Q: What does DFT (r2SCAN) give for Cu4AgZn8 (space group I4/mmm)?
A: The elastic constant C11 is 213 GPa, the elastic constant C12 is 55.0 GPa, the elastic constant C13 is 67.3 GPa, the elastic constant C33 is 182 GPa, the elastic constant C44 is 48.9 GPa and the elastic constant C66 is 33.9 GPa.

Q: What does DFT (r2SCAN) give for Ir₃In₂S₂ (space group R3̄m)?
A: The density of electronic states at ε_F is 0.55 per eV per atom.

Task: estimate the DFT (r2SCAN) result for LaAg3F6 (space group P21/c).
Answer: splitting of the top two valence bands 0.00 eV

Q: What does DFT (r2SCAN) give for NiPTe (space group Pmn21)?
A: The imaginary part of the dielectric constant due to interband transitions at 3 eV is 17 and the imaginary part of the dielectric constant due to interband transitions at 5 eV is 8.0.

Q: What does r2SCAN+rVV10 give for ZrGeSe₃S (space group Cmc2₁)?
A: The elastic constant C44 is 14.2 GPa, the elastic constant C55 is 27.2 GPa and the elastic constant C66 is 17.2 GPa.

Task: estimate the r2SCAN+rVV10 result for C₄H₅LiO₆ (space group P2₁).
Answer: electron DOS mass m_de 11 m_0, N_c at room temperature 9.3e+20 per cm³, E_CB2 − E_CB1 0.00 eV, hole effective mass 7.9 m_0, m_dh* 13 m_0 and effective density of states at the valence band edge at room temperature 1.1e+21 per cm³

Task: estimate the DFT (r2SCAN) result for HfPd₆Ga (space group P4/mmm).
Answer: average Bader volume of Hf 12.2 Å3, average Bader volume of Pd 16.2 Å3 and average Bader volume of Ga 12.3 Å3

Task: estimate the DFT (r2SCAN) result for NbCo2Zn (space group Fm-3m).
Answer: elastic constant C11 268 GPa, elastic constant C12 134 GPa and elastic constant C44 129 GPa